First-principles data

| Crystal | Space group | Theory | Result | expt. |
|---|---|---|---|---|
| CaMg4Au2 | P42/mnm | r2SCAN | N(EF) 0.38 per eV per atom | - |
| Co2Pt3 | I4/mmm | r2SCAN | ħω_p 6.60 eV; vF,rms 5.85 ×10⁵ m/s; ρλ 7.83 ×10⁻¹⁶ Ω m²; plasma frequency along the direction where it is lowest 5.12 eV; maximum Drude plasma frequency 7.23 eV; product of resistivity and electron mean free path along the most favourable axis 6.32 ×10⁻¹⁶ Ω m² | - |
| Y5Ag | C2/m | r2SCAN | N(EF) 0.94 per eV per atom | - |
| tavorite iron fluorosulfate | P-1 | r2SCAN+U | F 2p PDOS per atom integrated over occupied states 5.7; VBM-referenced center of mass of the occupied F 2p partial DOS -3.26 eV | - |
| copper(II) gallate (CuGa2O4) | I4_1/amd | r2SCAN | magnetic moment 0.00 μB/atom | - |
| PdCl5 | P-1 | r2SCAN+rVV10 | hole mass 13° off the a-axis 0.83 m_e; hole effective mass at 15° from the c axis 4.3 m_e; effective mass of holes at 5° to the ac-plane normal 8.3 m_e | - |
| Mg4P2O | I4/mmm | r2SCAN | bulk modulus K 91 GPa | - |
| Er5Ni2Te2 | Cmcm | r2SCAN | imaginary part of the interband dielectric function at 3 eV 9.1; imaginary part of the interband dielectric function at 5 eV 9.1 | - |
| Zr2Rh4Pd2B | I4/mmm | r2SCAN | modulus of elasticity in shear 86.7 GPa; Young's modulus 230 GPa; Poisson's ratio ν 0.33; D_calc 10.4 g/cc; bulk modulus 220 GPa; universal anisotropy 0.14 | - |
| RbPuGeTe3 | P2_1/m | r2SCAN+rVV10 shifted to the HSE06 gap | computed absorption onset relative to the band gap 0.28 eV; direct optical absorption onset E_onset at 10 μm⁻¹ 1.99 eV; direct absorption coefficient at 589 nm 10 per μm; ideal solar cell efficiency for a 0.5 μm thick absorber with direct absorption only 25.4 % | - |
| Hf2ZrTaCo8 | R3m | r2SCAN | magnetic moment 0.75 μB/atom | - |
| K2Be2Si6O15 | Cmc2_1 | r2SCAN | Eg (r2SCAN, no SOC) 5.50 eV | - |
| Pb(HF2)2 | Fddd | r2SCAN | E above hull 0.0 meV per atom; E_coh per atom 3.64 eV per atom; D_calc 5.22 g/cc; formation enthalpy with spin-orbit coupling -2.006 eV per atom | - |
| La4AuGaO | Cmcm | r2SCAN | partial DOS of La 5d states at EF per eV and La atom 0.26; partial DOS of La 4f states at EF per eV and La atom 0.045; partial DOS of Au 5d states at EF per eV and Au atom 0.026; partial DOS of Ga 4s states at EF per eV and Ga atom 0.024; partial DOS of Ga 4p states at EF per eV and Ga atom 0.41; partial DOS of O 2p states at EF per eV and O atom 0.010 | - |
| Li4Tb3ErTe8 | R-3m | r2SCAN+rVV10 | atomic volume 28.3 Å^3/atom | - |
| Y3Se | P-6m2 | r2SCAN+rVV10 | ħω_p 2.39 eV; vF,rms 3.18 ×10⁵ m/s; ρλ 27.8 ×10⁻¹⁶ Ω m²; plasma frequency along the direction where it is lowest 1.26 eV; maximum Drude plasma frequency 2.79 eV; product of resistivity and electron mean free path along the most favourable axis 20.3 ×10⁻¹⁶ Ω m² | - |
| WMoNiB2 | Imm2 | r2SCAN | imaginary part of the interband dielectric function at 3 eV 17; imaginary part of the interband dielectric function at 5 eV 13 | - |
| CoPaNpS4 | P-1 | r2SCAN | size of the spin moment per cobalt atom with spin-orbit interaction included 1.71 μB; size of the spin moment per protactinium atom with spin-orbit interaction included 0.42 μB; size of the spin moment per neptunium atom with spin-orbit interaction included 3.40 μB | - |
| MnSO4·5H2O | P-1 | r2SCAN+U+rVV10 shifted to the HSE06 gap | long-wavelength limit of the optical refractive index n∞ 1.53; electronic dielectric constant 2.33; refractive index n (λ = 589 nm) 1.54; long-wavelength birefringence 0.015; birefringence Δn at 589 nm 0.015; Abbe's number 80 | refractive index = 1.495 (at 589 nm) |
| NaNdP4O12 | P2_1/c | r2SCAN | effective mass of electrons 0.68 m_e | - |
| sodium hexachloropalladate(IV) (Na2PdCl6) | P2_1/c | r2SCAN shifted to the HSE06 gap | long-wavelength limit of the optical refractive index n∞ 2.11; electronic dielectric constant 4.45; refractive index n (λ = 589 nm) 2.33; long-wavelength birefringence 0.021; birefringence Δn at 589 nm 0.035; Abbe's number 4.8 | - |
| RbMnH3 | P6_3/mmc | r2SCAN shifted to the HSE06 gap | long-wavelength limit of the optical refractive index n∞ 1.89; electronic dielectric constant 3.58; refractive index n (λ = 589 nm) 2.03; long-wavelength birefringence 0.299; birefringence Δn at 589 nm 0.391; direct optical absorption onset E_onset at 1 μm⁻¹ 2.67 eV | - |
| C12H12BIN2O3 | P-1 | r2SCAN+rVV10 shifted to the HSE06 gap | refractive index at 589 nm in a direction 41° from the b axis 1.56; refractive index at 589 nm in a direction 28° from the a axis 1.93; refractive index at 589 nm at 21° to the c axis 2.06 | - |
| Ba2CaC6O6N6 | R-3 | r2SCAN | effective mass of electrons 3.30 m_e | - |
| La6SiAs2Se3 | C2/m | r2SCAN+rVV10 | La 5d PDOS per atom integrated over occupied states 2.0; La 4f PDOS per atom integrated over occupied states 0.2; centre of gravity of the occupied La 4f states with respect to the Fermi energy -2.18 eV; Si 3p PDOS per atom integrated over occupied states 3.0; centre of gravity of the occupied Si 3p states with respect to the Fermi energy -1.29 eV; As 4s PDOS per atom integrated over occupied states 1.5 | - |
| YNi2Ga | P63/mmc | r2SCAN | modulus of elasticity in shear 46.0 GPa; Young's modulus 120 GPa; Poisson's ratio ν 0.30; D_calc 7.02 g/cc; bulk modulus 96.8 GPa; universal anisotropy 0.45 | - |
| RbPbYTe3 | P21/m | r2SCAN+rVV10 | principal EFG component Vzz at the Rb site -2.60 ×10²¹ V/m²; EFG asymmetry parameter η at the Rb site 0.93; modulus of the rubidium nuclear quadrupole coupling e²Qq/h 8.38 MHz; highest NQR transition frequency for Rb 4.76 MHz; principal EFG component Vzz at the Pb site -8.70 ×10²¹ V/m²; EFG asymmetry parameter η at the Pb site 0.95 | - |
| Sr3PtGa10O20 | C2/m | r2SCAN | electron density-of-states effective mass 0.36 m_e; effective density of states at the conduction band edge at 300 K 5.5e+18 per cm³; energy separation to the next conduction band 0.40 eV; hole effective mass 3.1 m_e; valence band DOS mass 6.5 m_e; Nv at 300 K 4.2e+20 per cm³ | - |
| Ir2FeGa | P4/mmm | r2SCAN | imaginary part of the interband dielectric function at 0.5 eV 12; imaginary part of the interband dielectric function at 0.75 eV 19; imaginary part of the interband dielectric function at 1 eV 19; imaginary part of the interband dielectric function at 1.25 eV 18; imaginary part of the interband dielectric function at 1.5 eV 19; imaginary part of the interband dielectric function at 2 eV 21 | - |
| NaClO2 | C2/c | r2SCAN + SOC | SOC-induced valence-band spin splitting 0.00 meV; spin-splitting coefficient αVB 0.00 eV Å; CB spin splitting 0.00 meV; linear spin-splitting coefficient of the conduction band 0.00 eV Å | - |
| ZrCuAu | P-6m2 | r2SCAN | average Bader volume of Zr 14.3 Å^3; average Bader volume of Cu 14.8 Å^3; average Bader volume of Au 21.7 Å^3 | - |
| K3ScIn2O6 | C2/m | r2SCAN | average K Bader charge 0.82 e; average Sc Bader charge 2.10 e; average In Bader charge 1.87 e; average O Bader charge -1.38 e | - |